Calculated properties

| Formula | Symmetry | Functional | Lowest zone-center optical phonon frequency (negative if imaginary) [cm^-1] | Directionally averaged lattice thermal conductivity κ$_L$ at 300 K [W/(m K)] | in-plane (⊥ c) lattice thermal conductivity at 300 K [W/(m K)] | c-axis component of the lattice thermal conductivity tensor at 300 K [W/(m K)] | Average κ$_L$ at 300 K (isotopically pure) [W/(m K)] |
|---|---|---|---|---|---|---|---|
| CuGa$_2$AsS$_2$ | I$\bar{4}$m2 | PET-MAD-S 1.6 (machine-learned potential) | 72.61 | 8.112 | 9.003 | 6.332 | 8.165 |